DFT results

Task: estimate the revTPSS result for intermetallic Nb5Ir4Pd (P4/mmm).
Answer: mean density of states in a window of roughly ±0.2 eV centred on EF 0.816 states/eV per atom